Within RPBE on r2SCAN+rVV10 geometries, one antimony atom on an unsupported 1H-WS2 monolayer with two neighbouring columns of sulfur removed (remark: not checked against measurements) is found to have a penetration barrier through the sheet from the landing site of 4.30 eV.

the reaction Ti(CH3)2Cp2(g) + 3 Al(CH3)3(g) → Al3Ti(s) + 21/5 CpH(g) + 89/10 H2(g) was studied in RPBE//rev-vdW-DF2 (remark: this method missed its lab check, putting depositions too far uphill), where its reaction energy without zero-point or thermal corrections equals 6.10 eV, its reaction free energy at 200 °C with each gas at 1 bar equals 0.41 eV, its reaction free energy at 300 °C with each gas at 1 bar equals -0.48 eV and its reaction free energy at 400 °C with each gas at 1 bar equals -1.37 eV.

The removal of one surface atom as TiF(g) on TiN(100) + 16.8 F/nm² (adsorbed on the bare surface) (0.71 nm² supercell) was studied in RPBE//r2SCAN+rVV10 (remark: not checked against measurements; a rebuilt layer, which a real surface needn't reach; an upper bound; the slab may be too thin), where its lowest-energy removal cost among the sites examined, any ligands taken off the surface equals 6.59 eV.

Within rev-vdW-DF2//r2SCAN+rVV10, the etch step (*Si)2GeCl2 + Cl2(g) → (*Si)GeCl3 + *SiCl (Cl2 breaking the Ge-Si back bond; once the site has reacted with 1 Cl2; Ge in place of the reacting Si atom) on Si(100)-(2×1) passivated with one Cl per dimer atom (two per dimer) (1.18 nm² supercell) (remark: r2SCAN+rVV10 missed its lab check on barriers; a lower path may exist; includes the strain of a crowded layer) is found to have an activation energy from the adsorbed state of 0.49 eV, an energy of the transition state relative to the isolated reactants of 0.32 eV, a backward reaction barrier of 2.44 eV and an overall activation energy, taken as the largest climb from any state to a later one of 0.49 eV.

GaAs (F-43m) with S on 3.7% of the As sites (8.1×10²⁰ cm⁻³) (periodic array of neutral dopants, at the undoped r2SCAN lattice, no spin-orbit coupling) was studied in TASK on r2SCAN geometries (remark: not checked against measurements), where its Fermi-surface band velocity as a fraction of the undoped band's, corrected for folding by the dopant superlattice equals 0.90, its spectral weight retained by the unfolded band at EF equals 89 %, its relative S weight in the band's Fermi-surface states equals 5.6 % and its band weight on replaced host atom (undoped, at FS) equals 1.4 %.

the aqueous oxidation of the Ge-H bond of GeH(SiH3)(OH)-H (a cluster model of SiGe) by HO2⁻ (3 further explicit waters, etchant at 1 mol/L, multistep oxidation) was studied in ωB97M-V/C-PCM//B3LYP-D4 (remark: this method missed its lab check; the change with temperature is unreliable; probably too high, as this functional overestimates saddles with a long O-O bond; ωB97M-V's barriers for Ge and SiGe are far above those from measured etch rates), where its log10 of the per-bond transition state theory rate in s⁻¹ at 80 °C in 1 M etchant equals -5.1.

Within r2SCAN with HSE06 band edges, a Mo-for-In substitution in InN (Δμ_Mo = -1.07 eV, Δμ_In = 0 eV, relative to the elemental phases) (remark: an unsure finite-size correction; not checked against measurements) is found to have a formation energy at the VBM for charge state +3 of -3.01 eV and a ΔHf (EF = E_VBM + Eg/2) of -1.99 eV.

Within scalar-relativistic PBE0, an isolated pair of neutral Ru and Ba atoms (lowest electronic state found, head-on collision, by centre-of-mass energy) (remark: not checked against measurements) is found to have a classical turning point at 1 eV of 1.834 Å, a classical turning point at 3 eV of 1.761 Å, a classical turning point at 10 eV of 1.625 Å, a classical turning point at 30 eV of 1.443 Å, a classical turning point at 100 eV of 1.204 Å and a classical turning point at 300 eV of 0.973 Å.

An O atom (neighbours Ga at 1.81 Å (which has 3 O), Ga at 2.07 Å (5 O), In at 2.16 Å (5 O), Zn at 2.34 Å (5 O); 3.1 Å from the defect) at an O vacancy (charge +1; the missing O was bonded to 2 Ga and 1 Zn; nearest metals Ga at 1.6 Å, Ga at 1.8 Å, Zn at 2.5 Å, Ga at 3.4 Å and Zn at 3.5 Å) in amorphous mixed oxide of indium, gallium and zinc in the atomic proportions 1:3:6 was studied in LAK on r2SCAN geometries (remark: a learned potential made the glass; this form is never the stable one in HSE06), where its s-orbital spin population in the atom's PAW sphere equals 0.002 electrons and its p-orbital spin population in the atom's PAW sphere equals 0.068 electrons.

Fe on Zn's site in wurtzite ZnO [P63mc] (charge +1, 5 unpaired electrons, no free-carrier scattering, 1e20 defects/cm³) was studied in HSE06 (partly with r2SCAN force constants) + T-matrix and Boltzmann transport (remark: the same calculation in r2SCAN missed its lab check on dopants that give free carriers; the defect's scattering is probably a little low; leaves out scattering by the defect's spin or reorientation), where its avg. phonon-defect relaxation rate 1/τ_def (f = 1.5 THz) equals 0.24 ns⁻¹, its avg. phonon-defect relaxation rate 1/τ_def (f = 2 THz) equals 0.80 ns⁻¹, its avg. phonon-defect relaxation rate 1/τ_def (f = 3 THz) equals 7.0 ns⁻¹ and its avg. phonon-defect relaxation rate 1/τ_def (f = 4 THz) equals 16 ns⁻¹.

Within DFT-r2SCAN, P at an interstitial site in Ta [Im-3m] (remark: not checked against measurements) is found to have a formation energy relative to the most stable P site of 0.59 eV.

Within detailed balance with unit sticking on RPBE//rev-vdW-DF2, AlBr/γ-TiAl(110) (Al-terminated) (remark: the same calculation in rev-vdW-DF2 missed its lab check on binding energies) is found to have a lg(k_des/s⁻¹) at T = 200 °C of -5.1, a lg(k_des/s⁻¹) at T = 300 °C of -1.5 and a lg(k_des/s⁻¹) at T = 400 °C of 1.0.

Within DFT-r2SCAN, a Zn atom (neighbours O at 1.92, 1.95, 1.98 and 1.99 Å; nearest metal Ga at 2.86 Å; 4.09 Å from the defect) at an O vacancy holding one H (charge 0; as H on metal; the missing O was bonded to 3 Ga; nearest metals Ga at 1.7 Å, Ga at 2.0 Å, Ga at 2.1 Å, Ga at 3.4 Å and Ga at 3.6 Å) in amorphous mixed oxide of indium, gallium and zinc in the atomic proportions 1:3:2 (remark: not checked against measurements; a learned potential made the glass; the isotropic part lacks core polarization; this form is never the stable one in HSE06) is found to have an a_iso(⁶⁷Zn) of 14.9 MHz, a zinc-67 principal hyperfine parameter A of smallest magnitude of 14.1 MHz, an intermediate-magnitude principal component of the zinc-67 hyperfine interaction of 14.4 MHz and a principal ⁶⁷Zn hyperfine coupling constant of largest magnitude of 16.2 MHz.

the elementary step CCC* → C2* + C* on the Ni termination of δ-Ni2Si(100) in the b < a < c cell setting was studied in harmonic transition-state theory on rev-vdW-DF2 (remark: this method missed its lab check on barriers; the surface itself rearranges), where its log10 k_fwd (s⁻¹) at 200 °C equals -1.8, its log10 k_fwd (s⁻¹) at 300 °C equals 0.8, its log10 k_fwd (s⁻¹) at 400 °C equals 2.6 and its log10 of the backward rate constant in site⁻¹ s⁻¹ at 300 °C and unit coverages equals 0.9.

Within transition-state theory on r2SCAN+rVV10, the reaction AlH3(NMe3) → AlH2(NMe3)* + H* (AlH3(NMe3) = trihydrido(trimethylamine)aluminium) at a full inhibitor layer of aniline (bound by aniline → C6H6N* + ½ H2; 1.9 per nm²), less one molecule per cell, on pristine Ru(0001) (A = 1.57 nm², P = 10 Pa) (remark: not checked against measurements; with estimated vibrations) is found to have an Arrhenius activation energy referenced to the adsorbed state at 250 °C of 0.16 eV, a log10(A / s⁻¹) for the reaction from the adsorbed state at 250 °C of 13.1, a decadic logarithm of the rate coefficient in s⁻¹ for reaction out of the adsorbed state at 250 °C of 11.6 and a log10 of the reaction probability at 250 °C of 0.0.

B in place of one Si atom in the top plane of the Si-terminated CoSi2(111) surface was studied in rev-vdW-DF2, where its z(B) − z(top atoms of clean surface) equals -0.66 Å, its off-centre displacement of the boron atom equals 0.66 Å, its minimum B–Co interatomic distance equals 2.10 Å, its minimum B–Si interatomic distance equals 2.31 Å, its q_Bader(B) equals -0.32 e and its largest atomic displacement in the host lattice equals 0.10 Å.

An Al-for-Ti substitution in C2SiTi3 [P63/mmc] (lowest-energy inequivalent site) was studied in DFT-r2SCAN (remark: not checked against measurements), where its Al impurity formation energy, referenced to bulk Al and bulk Ti equals 2.33 eV.

Within DFT-r2SCAN, an O atom (bonded to 1 In, 1 Ga and 2 Zn at 1.94 to 2.18 Å) in amorphous InGaZnO4 of low density (4.75 g/cm³) (defect-free, quenched sample 8) (remark: such values missed their lab check; a learned potential made the glass) is found to have a nuclear quadrupole coupling constant C_Q of ¹⁷O of -4.75 MHz and an electric field gradient asymmetry parameter of 0.54.

Within ωB97X-D3(BJ), gaseous Cr(OH)2⁺ (quartet, cation of: dihydroxochromium) is found to have a chromium–oxygen distance (centre to ligand) of 1.690 Å and a bond angle ∠(O–Cr–O) of 144 deg.

the aqueous species AuCl2(H2O)2⁺ (square planar, S = 0) was studied in B3LYP-D4/C-PCM with no outer waters, where its Au–Cl bond distance equals 2.269 Å and its Au–O(water) bond distance equals 2.090 Å.

L12 Al3Zr(111) under a thin melt-quenched TiN layer (layer of 43 atoms per nm², mean of 2 samples, 116 Å² surface cell) was studied in PBEsol + Boltzmann transport (remark: the same calculation in r2SCAN missed its lab check on pure metals; a learned potential made the layer; so thin a layer can crystallize, which makes the result depend on the cell; a wider cell would probably scatter more; a lower electronic state was found but not used), where its drift-momentum loss fraction 1 − p on electron scattering (specular = 0) equals 0.651 and its resistivity size-effect coefficient per surface, Δρ × t, thick-film limit equals 11.21 μΩ cm nm.

The reaction O-H* + HfCp(NMe2)3 → O-Hf(C5H5)(NMe2)2* + HNMe2 (HfCp(NMe2)3 = (cyclopentadienyl)tris(dimethylamido)hafnium) at a full inhibitor layer of bis(dimethylamino)dimethylsilane (bound by SiMe2(NMe2)2 + H* → SiC4H12N* + C2H7N; 2.1 per nm²) on amorphous SiO2 with 4.1 OH per 100 Å² of surface (A = 1.45 nm², P = 10 Pa) was studied in transition-state theory on rev-vdW-DF2//r2SCAN+rVV10 (remark: not checked against measurements; an unconfirmed saddle; includes a rearrangement of the surface; one patch of a glass that a learned potential made; the slab has a lower form; with estimated vibrations), where its log10 of the rate constant of the reverse reaction in s⁻¹ at 250 °C equals 6.5.

Within PBEsol ΔSCF on HSE06 geometries, a Si atom (bonded to 1 O at 1.64 Å and 3 Si at 2.32 to 2.35 Å; 3.0 Å from the defect's centre; 2.4 Å into the Si from the interface) at a regular Si-Si bond with added H (charge 0; spin moment 1 μB; 0.5 Å into the Si from the interface) in a stack of SiO2 on Si(001) (model 3) (remark: atoms' shifts narrowly missed their lab check; one small model of the interface; the passivant doesn't stay bonded at the defect; the named bond stays whole, and another breaks; the frozen core made Si's shifts 12% too large in test molecules) is found to have a ΔE_init(Si 2p) relative to the mean binding energy inside the defect-free Si of 0.11 eV and a final-state shift ΔEFS(Si 2p) from the mean line inside defect-free Si of 0.37 eV.

Within one-shot HSE06 on r2SCAN+rVV10 orbitals and geometries, a free-standing (001) film of 6 cation layers cut from polar orthorhombic (Pca21) Hf0.5Zr0.5O2 (polar axis c, Hf and Zr in alternate planes, 1×2 cell, with 2 × (OH⁻ added on the positive face and H⁺ added on the negative face), doped with 1 Ge for Hf per 53 Å² cell, dopants in the middle layers) (remark: not checked against measurements) is found to have a Ge solution energy with rutile GeO2 as reactant and monoclinic HfO2 as product of 0.700 eV per Ge.

Within ωB97M-V//ωB97X-D3(BJ), gaseous Si(NMe2)2(OMe) (name: bis(dimethylamido)(methoxo)silicon) is found to have a weight of Si-centered 3p orbitals in the relaxed anion's excess-electron orbital of 44 %, a weight of Si-centered 3s orbitals in the relaxed anion's excess-electron orbital of 24 %, a weight of N-centered 2p orbitals in the relaxed anion's excess-electron orbital of 11 %, a weight of O-centered 2p orbitals in the relaxed anion's excess-electron orbital of 7 %, a weight of C-centered 2p orbitals in the relaxed anion's excess-electron orbital of 5 % and a root-mean-square radius of the excess electron's orbital at the optimized anion geometry of 1.9 Å.

The reaction N(surface) + 3 HCl(g) → 3 Cl(surface) + NH3(g) on initially bare AlN(10-10), after replacing 1.1 N per nm² by 3 Cl each (0.93 nm² cell) was studied in RPBE//r2SCAN+rVV10 (remark: not checked against measurements), where its mean differential reaction energy over the range from zero to this coverage equals -4.29 eV.

The reaction Mo(CO)6 → Mo(CO)5* + CO* at a full inhibitor layer of C6H6 (bound by C6H6 → C6H5* + ½ H2; 2.6 per nm²) on bare Mo(110) (1.54 nm² cell) was studied in rev-vdW-DF2//r2SCAN+rVV10 (remark: not checked against measurements; the inhibitors move aside, over an unknown barrier), where its reaction energy from the separated reactants to the adsorbed products equals -1.41 eV.

Within HSE06 ΔSCF on r2SCAN+rVV10 geometries, an O atom (bonded to H and C, and to Ga of the surface) of intact adsorbed EtOH on bare GaAs (110) substrate (adsorbed at an areal density of 0.74/nm²) (remark: its lab check passed, but had no case like this) is found to have a binding energy Eb of the oxygen 1s level with respect to the vacuum level of the surface without adsorbates (calibrated to one measured line) of 538.40 eV.

Within DFT-r2SCAN, a Si vacancy near the interface of SiO2 on 4H-SiC(11-20) (3.8 Å into the 4H-SiC from interface 2, at a site bonded to 4 C) (remark: one site in one model; the same calculation in HSE06 missed its lab check) is found to have a (-1/-2) charge transition level above the VBM of 4H-SiC of 1.91 eV and a (-2/-3) charge transition level above the VBM of 4H-SiC of 2.45 eV.

Within DFT-PBEsol, anatase TiO2:Ce (4 Ce_Ti per 8 f.u.) (stress-free P21 structure, one SQS configuration, indexed on the ideal anatase cell with a ≤ b, 0 K single-domain value at constant strain) (remark: the same calculation in r2SCAN+rVV10 missed its lab check; the anatase cell is probably only metastable; the anatase cell is partly reconstructed; functionals disagree on how polar it is) is found to have a ΔD/(ε0 ΔE) along c between E = ±1 MV/cm of 28.6, a c-axis induced polarization at E = 1 MV/cm of 2.44 μC/cm2 and a stored energy density U under an electric field of 1 MV/cm along c of 1.22 J/cm³.

An O atom (bonded to 2 In and 2 Zn; 3.52 Å from the defect) at an O vacancy (charge 0; the missing O was bonded to 2 In and 2 Zn; nearest metals Zn at 1.6 Å, In at 1.7 Å, In at 2.4 Å, Zn at 2.4 Å and Zn at 3.7 Å) in amorphous mixed oxide of indium, gallium and zinc in the atomic proportions 2:1:3 was studied in DFT-r2SCAN (remark: such values missed their lab check; a learned potential made the glass; the sign means little, as η is near 1), where its nuclear quadrupole coupling constant C_Q of ¹⁷O equals -1.97 MHz and its electric field gradient asymmetry parameter equals 0.93.

Within r2SCAN-D4/SMD//B3LYP-D4, the aqueous cleavage of the Si-O bond of Si(OSi(OH)3)2(OH)-OSi(OH)3 (a cluster model of SiO2) by HF2⁻ (with 3 extra explicit water molecules and 1 M etchant, via an associative route) (remark: this method missed its lab check) is found to have a Gibbs free energy barrier at 25 °C (largest rise from the reactants or any preceding minimum) of 51.1 kJ/mol and a log10 of the per-bond transition state theory rate in s⁻¹ at 25 °C in 1 M etchant of 3.8.